First-principles data

| Formula | Case | Theory | Remark | Stable charge with the Fermi level at the VBM of amorphous In3GaZn2O8 [e] | Stable charge with the Fermi level at the CBM of amorphous In3GaZn2O8 [e] |
|---|---|---|---|---|---|
| N on O's site near the interface of amorphous Al2O3 on amorphous In3GaZn2O8 | 0.2 Å into the amorphous Al2O3 from interface 1, at a site bonded to 3 Al | HISS | one site in one model; shallow levels aren't counted | 2 | -1 |